r2SCAN gives Ca2Ni3CuSi2(10-10) [P3m1, no. 156] (CaNiCu-terminated, with 2 Si beneath) a workfunction of 3.29 eV.
r2SCAN predicts that D019 Ti3In(0001) [P63/mmc, no. 194] (Ti3In-terminated, with Ti3In beneath) has a workfunction of 4.28 eV.
r2SCAN predicts that Zr3Al2(100) [P42/mnm, no. 136] (terminated by half a plane of Zr, with 2 Al beneath) has a workfunction of 3.80 eV.
r2SCAN gives YScAg2Sn2(0001) [P3m1, no. 156] (terminated by half a plane of Y, with Sn beneath) a workfunction of 2.62 eV.
r2SCAN gives the (100) surface of GdCoC [P42/mmc] (ending in Co2C over Gd2C) a workfunction of 4.50 eV.
r2SCAN predicts that MnAl10(110) [Fd-3m, no. 227] (terminated by 2 Al, with 2 Al (out of 5 Al) and MnAl5 beneath) has a workfunction of 4.34 eV.
r2SCAN gives La2MgGa7(001) [P-4m2, no. 115] (terminated by half a plane of Ga, with MgGa beneath) a workfunction of 4.24 eV.
r2SCAN predicts that Ti5CuSb2(110) [I4/mcm, no. 140] (Ti2Sb2-terminated, with 2 Ti beneath) has a workfunction of 3.98 eV.
r2SCAN gives the (101) surface of CaPdAgGe2 [I-4m2] (ending in half a plane of Ca over Pd) a workfunction of 3.16 eV.
r2SCAN predicts that the (10-10) surface of YCo5 [P6/mmm] (ending in Co over 2 Co) has a workfunction of 4.83 eV.
r2SCAN predicts that YAgSi(11-21) [P-62m, no. 189] (AgSi-terminated, with Y beneath) has a workfunction of 3.74 eV.
r2SCAN predicts that the (100) surface of Ba4AgZn3 [Pmm2] (ending in Ba2Zn2 over Ba2AgZn) has a workfunction of 2.68 eV.
r2SCAN predicts that the (001) surface of TiAuGa2 [P4/mmm] (ending in TiAu over 2 Ga) has a workfunction of 4.32 eV.
r2SCAN gives Ca3YTi4O12(100) [Pm, no. 6] (terminated by 2 O, with O, CaYTi2, O, 2 O, 2 O and O beneath) a workfunction of 2.76 eV.
r2SCAN gives La2Ni2In(201) [P4/mbm, no. 127] (Ni-terminated, with La beneath) a workfunction of 2.85 eV.
r2SCAN gives Sc4Pd3Cu(100) [P4/mmm, no. 123] (terminated by half a plane of Sc, with Pd3Cu beneath) a workfunction of 3.17 eV.
r2SCAN gives Pr2Ni2Cd(110) [P4/mbm, no. 127] (Pr-terminated, with 2 Cd beneath) a workfunction of 3.00 eV.
r2SCAN gives LaCuZnP2(10-12) [P3m1, no. 156] (P-terminated, with LaCu beneath) a workfunction of 3.54 eV.
r2SCAN predicts that α-Np(100) (terminated by half a plane of Np, with Np beneath) has a workfunction of 3.15 eV.
r2SCAN predicts that Bi6MgNb3O18(100) [P1, no. 1] (O-terminated, with Bi beneath) has a workfunction of 5.68 eV.
r2SCAN predicts that the (111) surface of Sc2CuAu [Fm-3m] (ending in Cu over Sc) has a workfunction of 3.48 eV.
r2SCAN+rVV10 predicts that the (100) surface of Ba3MgO [Pm-3m] (ending in BaMg over Ba2O) has a workfunction of 2.57 eV.
r2SCAN gives the (111) surface of TmRh3C [Pm-3m] (ending in TmRh3 over C) a workfunction of 4.58 eV.
r2SCAN+rVV10 gives BaInP(101) [Pnma, no. 62] (terminated by Ba (out of BaP), with P (out of BaP) and Ba beneath) a workfunction of 2.53 eV.
r2SCAN+rVV10 predicts that the (110) surface of Cu2ZnSnTe3Se [Cm] (ending in half a plane of Te over Zn) has a workfunction of 5.08 eV.
r2SCAN gives LiGaGe(10-11) [P63mc, no. 186] (Ga-terminated, with LiGe beneath) a workfunction of 3.89 eV.
r2SCAN predicts that Al8Ge(100) [I4/mmm, no. 139] (Al2Ge-terminated, with 3 Al beneath) has a workfunction of 4.19 eV.
r2SCAN gives Hf2MnCo(001) [P4/mmm, no. 123] (Hf-terminated, with Co beneath) a workfunction of 3.92 eV.
r2SCAN gives quadruple perovskite AgCu3V4O12(100) (terminated by 4 O, with 4 V beneath) a workfunction of 4.80 eV.
r2SCAN+rVV10 gives the (001) surface of Y6Ge2Te3S [C2/m] (ending in half a plane of S over Y) a workfunction of 3.56 eV.
r2SCAN predicts that YbAu2Si2(101) [I4/mmm, no. 139] (Yb-terminated, with Au beneath) has a workfunction of 2.64 eV.
r2SCAN gives the (10-11) surface of AlB2-type VB2 [P6/mmm] (ending in B over V) a workfunction of 4.68 eV. In the lab, VB2 (P6/mmm) shows a work function of 3.95 eV (thermionic emission).